{"formula": "tetragonal titanium tantalum vanadium nitride Ti₄Ta₃VN₄", "sg": "I4mm, tetragonal", "xc": "PBEsol+DMFT", "maximum dynamically screened moment of a d shell in the paramagnetic state [Bohr magnetons]": 0.456, "highest instantaneous on-site magnetic moment of the d electrons [Bohr magnetons]": 1.957, "quasiparticle mass enhancement 1/Z": 1.205}